Simulation summary

compound & symmetry & method & volume [Å³/atom] \\
\hline
tetragonal Cl$_{10}$PSb & P4/n & r²SCAN+D4 & 28.3 \\